When an isolated Be⁰–Sn⁰ atom pair (most stable electronic state found, E = 0 for the dissociated atoms) is calculated with scalar-relativistic ωB97M-V (remark: not checked against measurements), the energy relative to the separated atoms at R = 1.5 Å is 6.548 eV, the energy relative to the separated atoms at R = 1.6 Å is 4.083 eV, the energy relative to the separated atoms at R = 1.8 Å is 1.069 eV, the energy relative to the separated atoms at R = 2 Å is -0.327 eV and the energy relative to the separated atoms at R = 2.2 Å is -0.845 eV.

When an N vacancy near the interface of Si$_3$N$_4$ deposited on the polar faces of Al$_{0.25}$Ga$_{0.75}$N (Al$_{0.25}$Ga$_{0.75}$N(000$\bar{1}$)/a-Si$_3$N$_4$, N face, interface 2, 3.7 Å into a-Si$_3$N$_4$, site coordinated by 3 Si, Fermi energy at the Al$_{0.25}$Ga$_{0.75}$N valence-band edge, vs. N$_2$ molecules) is calculated with HSE (remark: one site in one model; includes a wider rearrangement of the stack; the defect moves or rebonds away from this site; not converged with the cell's size; not checked against measurements), the E^f (q = +3) is -3.54 eV.

We ran CCSD(T)//ωB97X-D3(BJ) on gaseous MoCl3I (name: trichloroiodomolybdenum) (remark: not checked against measurements; probably a little low, as the bonds to iodine come out too short) and found that its vertical electron affinity is 2.07 eV and its E(neutral) − E(anion) at the anion's equilibrium geometry is 3.42 eV.

We ran r²SCAN on a Zn atom (bonded to 4 O; 3.44 Å from the defect) at an O vacancy (charge +2; the missing O was bonded to 1 In, 1 Ga and 1 Zn; nearest metals Zn at 2.4 Å, In at 2.5 Å, Ga at 2.7 Å, Zn at 3.0 Å and In at 3.2 Å) in amorphous InGaZnO4 of low density (5.53 g/cm³) (remark: not checked against measurements; a learned potential made the glass; without the cell's charged background, about 0.2 eV higher per unit of positive charge; with the core hole its sign may differ) and found that its initial-state contribution to the Zn 1s binding energy shift from the average over Zn atoms in the defect-free film is 0.33 eV and its Zn 1s BE shift (initial state only, same atom, defective minus pristine) is 0.20 eV.

We ran r2SCAN+rVV10//rev-vdW-DF2 on solid In(C9H19N)(C3HF6O)3 (C9H19N has SMILES CC1(C)CCCC(C)(C)N1, C3HF6O has SMILES [O-]C(C(F)(F)F)C(F)(F)F) (P21/c phase, molecular solid, 4 formula units in each primitive cell) (remark: the same calculation in rev-vdW-DF2 missed its lab check on differences between like compounds; melting and decomposition are ignored; a very soft mode may overstate the entropy and pressure) and found that its log10 VP (Pa, 25 °C) is -7.9, its log10 VP (Pa, 75 °C) is -4.0, its log10 VP (Pa, 125 °C) is -1.0, its log10 VP (Pa, 175 °C) is 1.3 and its temperature at which the vapour pressure of the solid reaches 1 Torr is 471 K.

When the gas-phase reaction HfCl3(OMe) → HfCl2(OMe) + Cl is calculated with a collision-limit estimate on ωB97M(2)//PBE0-D3(BJ) (remark: not checked against measurements), the upper-bound log10 k(p→∞) at 200 °C, with k in s⁻¹ is -38.2, the upper-bound log10 k(p→∞) at 300 °C, with k in s⁻¹ is -28.4 and the upper-bound log10 k(p→∞) at 400 °C, with k in s⁻¹ is -21.5.

When the aqueous cleavage of the Si-N bond of Si(SiH3)(NH2)2-NHSiH3 (a cluster model of silicon-rich nitride) by F⁻ (with 3 extra explicit water molecules and 1 M etchant, via an associative route) is calculated with ωB97M-V/SMD//B3LYP-D4 (remark: this method missed its lab check), the G$_{rel}$ of the reactant complex (RC) at 25 °C, with the infinitely separated reactants set to zero is 26.4 kJ mol⁻¹, the relative Gibbs energy of TS1 (Si-F formation, 25 °C, separated reactants taken as zero) is 58.8 kJ mol⁻¹, the free-energy difference at 25 °C (first intermediate, an adduct, minus separated reactants) is 34.8 kJ mol⁻¹, the relative free energy at 25 °C of the adduct formed as the second intermediate, with the sum of the isolated reactants set to zero is 66.6 kJ mol⁻¹ and the G(product complex) − G(separated reactants) at 25 °C is 10.5 kJ mol⁻¹.

We ran PBEsol ΔSCF on r2SCAN+rVV10 geometries on an F atom (bonded to Ru of the surface; one of 2 alike) of reacted XeF2 (split into Xe (on Ru) and 2 × F (on Ru)) on Ru(0001)-(2×2) with 0.25 ML of O in hcp sites (adsorbed at an areal density of 0.99/nm²) (remark: not checked against measurements; other products may be lower) and found that its BE(F 1s) + Φ(adsorbate-free surface) − BE(F 1s, F bonded to Xe in XeF$_2$ gas) is -3.97 eV.

We ran transition-state theory on optB88-vdW//r2SCAN+rVV10 on diethyl sulfide adsorbed on amorphous Si$_3$N$_4$ with surface densities of 4.3 NH$_2$ and 4.3 NH per nm² (at a gas pressure of 10 Pa, in a 1.16 nm² simulation cell) (remark: not checked against measurements; one patch of a glass that a learned potential made; the slab has a lower form) and found that its log10 θ$_{eq}$ of the intact molecule at 250 °C, neglecting reactions is -5.6.

We ran r2SCAN+rVV10//rev-vdW-DF2 on the reaction Rh(C2H4)(Cp)* → Rh(Cp)* + C2H4* on Al/Rh-terminated RhAl(110) (remark: the same calculation in rev-vdW-DF2 missed its lab check; no saddle, as the path falls straight to the products) and found that its activation energy along the proposed path, from the adsorbed reactant is 0.62 eV.

We ran rev-vdW-DF2 on the reaction TiF4* + SiCl3* → TiF3* + SiCl3F* on Si-terminated C49-TiSi2(021) (axes a < c < b) (remark: this method missed its lab check; the saddle is only one stage's, and another may be higher; DFT didn't follow the whole path) and found that its E$_{TS}$ − E$_{IS}$, with the reactants adsorbed separately as the initial state is 0.68 eV.

When the gas-phase reaction Al(dmap)(CH3)2 → Al(CH3)2 + dmap (dmap: 1-dimethylamino-2-propoxide) is calculated with r2SCAN-D4//PBE0-D3(BJ) (remark: not checked against measurements), the ΔH_298K of reaction is 528.7 kJ mol⁻¹.

We ran r²SCAN on P at the coincidence interface of Mo(110) with Si-terminated 3C-SiC(111) (one solute atom per 0.84 nm², matched at 6:5 surface cells, rotated by 19.5°, SiC strained by 2.3% and 0.2%) (remark: this method missed its lab check; an idealized interface, with no sites tried inside the SiC) and found that its solute-induced change in the work of separation per solute atom in the Rice-Wang model, solute on the Mo side after fracture (negative = embrittling) is -1.35 eV and its W$_{sep}$(segregated) − W$_{sep}$(clean), solute on the Mo free surface is -0.26 J/m^2.

When TaZn$_2$ (P6$_3$/mmc) (r2SCAN-relaxed structure) is calculated with LAK, the average carrier speed at the Fermi level is 4.29 ×10⁵ m/s.

When Cd on Ga's site in wurtzite GaN (P63mc) (charge -1, no free-carrier scattering, 1e20 defects/cm³) is calculated with r2SCAN + T-matrix and Boltzmann transport (remark: this method missed its lab check on dopants that give free carriers; the defect's scattering is probably a little low), the average rate of phonon scattering by defects at 1 THz from bond-stiffness changes alone is 0.044 ns⁻¹, the average rate of phonon scattering by defects at 1.5 THz from bond-stiffness changes alone is 0.24 ns⁻¹, the average rate of phonon scattering by defects at 2 THz from bond-stiffness changes alone is 0.87 ns⁻¹, the average rate of phonon scattering by defects at 3 THz from bond-stiffness changes alone is 11 ns⁻¹, the average rate of phonon scattering by defects at 4 THz from bond-stiffness changes alone is 86 ns⁻¹ and the average rate of phonon scattering by defects at 6 THz from bond-stiffness changes alone is 36 ns⁻¹.

When the short-circuited TaN(111)/wz-Al$_{0.67}$Sc$_{0.33}$N(0001)/TaN(111) heterostructure with each electrode terminated by its N plane (monodomain film with 8 cation planes and abrupt contacts, minority cation ordered in zigzag chains, mismatch taken up by straining the rocksalt TaN, contact at the tail end of P) is calculated with r2SCAN+rVV10 (remark: not checked against measurements; the electrode is strained by up to 5.4%; an electrode reconstructed), the N$_{contacts}$/A for Sc(film)–Ta(electrode) is 7.2 per nm², the minimum d(Sc–Ta) across the interface (film Sc, electrode Ta) is 3.18 Å, the average Sc–Ta contact length (Sc in the film, Ta in the electrode) is 3.19 Å, the N$_{contacts}$/A for Al(film)–Ta(electrode) is 14.5 per nm², the minimum d(Al–Ta) across the interface (film Al, electrode Ta) is 3.21 Å and the average Al–Ta contact length (Al in the film, Ta in the electrode) is 3.25 Å.

When O-substituted h-BN monolayer with an adjacent V_N, O on the B sublattice, free-standing is calculated with dielectric-dependent range-separated hybrid r2SCAN (remark: an unsure charge correction; such values missed their lab check), the (2−/−) defect level above the top of the valence band is 7.95 eV and the absolute (-1/-2) transition level (vacuum level = 0) is 0.11 eV.

We ran r2SCAN on r2SCAN+rVV10 geometries on a surface Ru atom (bonded to H, 6 Al and 4 Ru, and to Si of the adsorbate; 0.1 Å above the adsorbate-free surface's top heavy atom; one of 2 alike) beside reacted SiH2Cl2 (split into ClSi (on Ru), 2 × H (on Ru) and Cl (on Al and Ru)) on pristine RuAl(110) (adsorbed at an areal density of 1.00/nm²) (remark: other products may be lower) and found that its ground-state q$_{Bader}$(Ru) is -1.84 e and its Q$_{Bader}$ of Ru (final state, incl. core-hole charge) is -1.70 e.

We ran ωB97M-V//ωB97X-D3(BJ) on the gas-phase dissociation WHF3⁻ → WHF2⁻ + F (remark: not checked against measurements; a ground state's spin is unsure) and found that its fragmentation energy at 0 K is 5.89 eV.

When filled skutterudite BaOs$_4$Sb$_{12}$ (r2SCAN-relaxed structure) is calculated with LAK + Boltzmann transport with a constant mean free path (remark: the same calculation in r2SCAN missed its lab check), the normal Hall coefficient at 295 K (low field, negative for n-type conduction) is 5.72 ×10⁻¹⁰ m³/C.

We ran r2SCAN+rVV10//rev-vdW-DF2 on SiI/MoSi$_2$(10$\bar{1}$1) (hexagonal phase, Si termination) (remark: the same calculation in rev-vdW-DF2 missed its lab check) and found that its E$_f$ [SiH$_4$(g)/HI(g)/H$_2$(g) reference] is -1.86 eV.

We ran ωB97M-V//r2SCAN+rVV10 on the reaction O-H* + Hf(MeCp)2Me(OMe) → O-Hf(MeCp)2Me* + MeOH (Hf(MeCp)2Me(OMe) = methoxo(methyl)bis(methylcyclopentadienyl)hafnium) at a full inhibitor layer of (dimethylamino)trimethylsilane (bound by SiMe3(NMe2) + H* → SiC3H9* + C2H7N; 2.8 per nm²) on amorphous SiO2 with 4.1 OH per nm² (1.45 nm² cell) (remark: not checked against measurements; one patch of a glass that a learned potential made; the slab has a lower form) and found that its reaction energy between isolated reactants and isolated products is 1.21 eV.

We ran binary-encounter-Bethe (BEB) theory on Hartree-Fock orbitals with an ωB97M-V threshold on gaseous ZrCpBr (name: bromo(cyclopentadienyl)zirconium) (remark: not checked against measurements; Hartree-Fock's electronic state may differ from DFT's) and found that its Maxwellian EII rate coefficient at kT_e = 2 eV is 1.7e-15 m³/s, its Maxwellian EII rate coefficient at kT_e = 3 eV is 8.6e-15 m³/s, its Maxwellian EII rate coefficient at kT_e = 5 eV is 4.1e-14 m³/s and its Maxwellian EII rate coefficient at kT_e = 10 eV is 1.7e-13 m³/s.

When the reaction O-H* + MoOCl4 → O-MoOCl3* + HCl at a full inhibitor layer of butylphosphonic acid (bound by BuPO3H2 + OH* → PC4H10O3* + H2O; 5.4 per nm²), less one molecule per cell, on amorphous Al2O3 with 7.2 OH per nm² (1.11 nm² cell, gas at 10 Pa) is calculated with transition-state theory on HSE06-D3(BJ)//r2SCAN+rVV10 (remark: not checked against measurements; from a constrained structure, not a true saddle; one patch of a glass that a learned potential made; the reference layer relaxed to a lower form; the slab has a lower form; the true top may be higher; with estimated vibrations), the log₁₀ of the net reaction rate per surface site (s⁻¹) at 250 °C, side reactions ignored is -10.1, the log₁₀ of the net reaction rate per surface site (s⁻¹) at 400 °C, side reactions ignored is -8.0 and the log₁₀ of the net reaction rate per surface site (s⁻¹) at 550 °C, side reactions ignored is -6.6.